Computed values

Task: estimate the r²SCAN result for Hf-site Bi (BiHf) in perovskite HfCaS$_{3}$ (substituted fraction x = 1/8).
Answer: computed width of the largest electronic gap close to E$_{F}$ 1.716 eV and computed electronic gap between occupied and empty levels 0.000 eV

Q: What does HSE06+D3(BJ) give for Sb-site Ca (CaSb) (3-fold site) in stibnite (Sb$_{2}$S$_{3}$) (substituted fraction x = 1/16)?
A: The computed width of the largest electronic gap close to E$_{F}$ is 1.593 eV and the computed electronic gap between occupied and empty levels is 0.000 eV.
As measured, undoped Sb2S3 (Pnma) has a band gap of 1.7 eV (0 K).

Task: estimate the r2SCAN+rVV10 result for neutral interstitial H ($\mathrm{H_{i}}$) in MnLi$_{2}$TeO$_{6}$ in #5 (calculated in a cell of 30 atoms).
Answer: computed width of the largest electronic gap close to E$_{F}$ 1.026 eV and computed electronic gap between occupied and empty levels 1.026 eV

Q: What does DD-r2SCANH give for Rh substituting for Sr in SrSiO3 in Pm-3m (1 in 8)?
A: The computed width of the largest electronic gap close to E$_{F}$ is 4.489 eV, the computed electronic gap between occupied and empty levels is 4.489 eV, the net magnetic moment of the simulation cell (spin only) is 3 μ_B and the largest single-site spin moment (m$_{max}$) is 2.567 μ_B.

Q: What does r²SCAN give for Ga-site Ni (NiGa) in Ga$_{2}$Se$_{2}$Te in #109 (substituted fraction x = 1/16) (remark: doubtful: the moment doesn't fit the electron count, so bands are partly filled on this k-mesh)?
A: The computed width of the largest electronic gap close to E$_{F}$ is 1.015 eV and the computed electronic gap between occupied and empty levels is 0.000 eV.

Task: estimate the HSE06 result for Hf substituting for La in Cs2LaLuS4 in P-3m1 (1 in 4) (remark: doubtful).
Answer: computed width of the largest electronic gap close to E$_{F}$ 2.439 eV, net magnetic moment of the simulation cell (spin only) 0.500 μ_B and largest single-site spin moment (m$_{max}$) 0.056 μ_B

Q: What does TASK give for a neutral vacant Si site (VSi) in Mg$_{2}$SiTe$_{4}$ in #121 (calculated in a cell of 56 atoms)?
A: The computed width of the largest electronic gap close to E$_{F}$ is 1.353 eV and the computed electronic gap between occupied and empty levels is 1.353 eV.

Q: What does HISS give for O-site S (SO) (site 1 of 2) in SrBa$_{2}$O$_{3}$ in #70 (substituted fraction x = 1/12)?
A: The computed width of the largest electronic gap close to E$_{F}$ is 4.355 eV and the computed electronic gap between occupied and empty levels is 4.355 eV.